Simulation summary

CuIn2PS2 (space group #119)
functional: r2SCAN
electron-phonon coupling strength calculated with r2SCAN at a hole concentration of 0.1 per atom: 0.16
logarithmic average frequency of the Eliashberg function α²F(ω) from r2SCAN with 0.1 doped holes per atom: 11.7 meV
anisotropic Tc at a doping of 0.1 holes per atom (r2SCAN): 0.0 K
r2SCAN-calculated critical temperature for superconductivity at a hole doping level of 0.1 per atom: 0.0 K